First-principles data

| compound | case | method | remark | Zn 1s binding energy shift in the initial-state approximation, relative to the Zn mean in the pristine film [eV] | initial-state Zn 1s core-level shift (CLS) from the same atom's binding energy in the pristine structure [eV] |
|---|---|---|---|---|---|
| amorphous InGaZnO4 (cooled at 3 K/ps) | Zn atom (bonded to 4 O; 3.35 Å from the defect) at an O vacancy holding one H (charge -1; as H on metal; the missing O was bonded to 3 Ga; nearest metals Ga at 1.9 Å, Ga at 2.4 Å, Ga at 2.5 Å, Ga at 2.7 Å and Zn at 3.4 Å) | DFT-r2SCAN | not checked against measurements; a learned potential made the glass; it may ionize in a larger cell; metals trap two of the electrons, and in HSE06 such forms are almost never as stable as charge +1; without the cell's charged background, about 0.2 eV higher per unit of positive charge; with the core hole its sign may differ | -0.48 | 0.11 |